Calculated properties

Formula & Space group & Case & Functional & Energy in BEEF-vdW above the mixture of its competing phases [meV per atom] \\
\hline
W$_{6}$B & Cmcm, #63 & compare: mixture & BEEF-vdW against the same mixture relaxed again & 16 \\
Ta$_{3}$B & Pmmn, #59 & compare: mixture & BEEF-vdW against the same mixture relaxed again & 16 \\
ZnGa2SiN4 & Pmn21 & compare: mixture & BEEF-vdW against the same mixture relaxed again & 2 \\
magnesium metaborate & C2/c, #15 & compare: mixture & BEEF-vdW against the same mixture relaxed again & 66 \\